{"compound": "ScGe2SbTe5", "space_group": "P3m1", "method": "SCAN", "remark": "doubtful: it includes the strain energy of another functional's geometry", "formation energy [eV/atom]": -0.41}
{"compound": "HgBr", "space_group": "P63mc", "method": "rSCAN", "remark": "doubtful", "density of states within about 0.2 eV of the Fermi level [states/eV per atom]": 0.459, "mean Fermi velocity [10⁵ m/s]": 3.542}